According to DFT-PBEsol, the (10-10) facet of trigonal indium aluminum arsenide (In2AlAs3) (P-3m1, no. 164) (6.8 Å thin film) has a density of states within about 0.2 eV of the Fermi level of 0.220 states/eV per atom. At the r2SCAN+SOC level, the (001) orthorhombic intermetallic Ti5NbRu6 surface (Immm, no. 71) (6.5 Å thin film) shows a density of states within about 0.2 eV of the Fermi level of 0.707 states/eV per atom.